Simulation summary

Within WC, CeSn (space group P6_3/mmc) is found to have a D(E) averaged from about 0.2 eV below to about 0.2 eV above E_F of 3.693 states/eV per atom and an avg. Fermi velocity v_F of 0.653 10⁵ m/s.
Pt5Cu7 (space group Cm) ((001) biaxial strain, ε = +1.5%) was studied in GGA-PBEsol, where its D(E) averaged from about 0.4 eV below to about 0.4 eV above E_F equals 0.649 states/eV per atom, its E(ε) − E(0) equals 2.613 meV per atom and its average in-plane stress (tensile positive) equals 2.103 GPa.
Pb7S5Se2 (space group R-3m) (at 4 GPa) was studied in HSE, where its computed lowest direct bandgap equals 0.559 eV.
Within r²SCAN+D3(BJ), C18H4I4N4S4 (space group P-1) (at 2 GPa) is found to have a harmonic mean of the directional hole effective masses of 2.158 mₑ.